Simulation summary

[harmonic transition-state theory on optB88-vdW//rev-vdW-DF2] the reaction MoO2F2* → MoOF2* + O* on Mo(110) precovered with 14.3 Zn per nm², 1.12 nm² cell (remark: the same calculation in rev-vdW-DF2 missed its lab check on clean surfaces' barriers; the barrier may be too high, as the path starts above the reactants' lowest state; may be too fast, as any rise to the separated fragments isn't counted): log10 of the forward rate constant in s⁻¹ (200 °C) = -1.9, log10 of the forward rate constant in s⁻¹ (300 °C) = 0.8, log10 of the forward rate constant in s⁻¹ (400 °C) = 2.7, log10 of the reaction probability per collision from the gas (300 °C) = -6.0
[RPBE//rev-vdW-DF2] Al(CH3)2Cl* → Al(CH3)Cl* + CH3* on Al/Ni-terminated NiAl(110) with 22.4 Ni/nm² preadsorbed, surface cell area 0.94 nm² (remark: the surface itself rearranges; the program warned about an electronic state; the layer rearranges into a higher form than its reference, and a lower one may exist): activation barrier from the adsorbed reactant = 0.76 eV
[r2SCAN ΔSCF on r2SCAN+rVV10 geometries] clean m-ZrO2(-111), surface Zr atom (bonded to 6 O, and to C of the adsorbate; 1.1 Å below the adsorbate-free surface's top heavy atom) beside intact adsorbed CO, adsorbed at an areal density of 0.75/nm² (remark: its lab check passed, but had no case like this; its calibration, in a metal, may not carry over; less sure for a transition metal in a compound): core-level Zr 3d5/2 binding energy (from the vacuum level of the adsorbate-free surface, calibrated to one measured line) = 186.92 eV
[rev-vdW-DF2] reaction 5 Ti(N(CH3)2)4(g) + 3 SiH3N(CH3)2(g) → Ti5Si3(s) + 23 CH3NCH2(g) + 16 H2(g) (remark: this method missed its lab check, putting depositions too far uphill): electronic reaction energy = 30.74 eV, reaction free energy with each gas at 1 bar (200 °C) = 6.36 eV, reaction free energy with each gas at 1 bar (300 °C) = 2.13 eV, reaction free energy with each gas at 1 bar (400 °C) = -2.14 eV
[HSE06 on r2SCAN+rVV10 geometries] Hf0.5Zr0.5O2:Mg (Pca2₁, 6.25% cation-site substitution, 3.12% of O sites vacant for charge balance), polar-phase (111) in-plane lattice, ε∥ = +2%, this phase in its lowest-energy epitaxial orientation, single quasirandom Hf15Zr15Mg2O62 supercell (remark: not checked against measurements): energy relative to the polar Pca21 film = 0.4 meV per formula unit
[r²SCAN] niobium impurity at the CSL Σ5 (210)[001] symmetric tilt boundary in fcc rhodium, 0.81 nm² per solute atom (remark: only its sign was checked against measurements; the host has moments that may be an artifact): Rice-Wang change in the work of separation per solute atom (negative if embrittling) (solute at its most stable site on either fracture surface) = -0.19 eV, change in the work of separation per area (solute at its most stable site on either fracture surface) = -0.04 J/m²
[PBEsol] a single Hf adatom on monolayer 1T-ZrS2 (remark: the same calculation in r2SCAN+rVV10 missed its lab check on metal adatoms): adsorption energy from the free atom (negative if bound) = -6.430 eV
[HISS] intact O2 molecule in the interstitial space of amorphous In–Ga–Zn oxide (In/Ga/Zn = 1/1/2), void-adjacent site where it sits as triplet O2 in charge state 0, neither O bonded to a metal, EF at the CBM, relative to O2 gas (remark: a learned potential made the glass; not checked against measurements, and a related check on crystals missed; without dispersion; one site in one model; includes a lasting rearrangement of the glass): formation energy (charge -1) = 0.20 eV, formation energy (charge -2) = -0.81 eV